Crystal & Symmetry & Case & Functional & Heat-carrier mean free path (median) [nm] & Thermal-conductivity-weighted median phonon group velocity [km/s] & Median relaxation time τ of the heat carriers [ps] \\
\hline
FeOF (iron(III) oxyfluoride) & Pmn2$_{1}$ & at 600 K & r2SCAN+U & 4.1 & 3.4 & 1.2 \\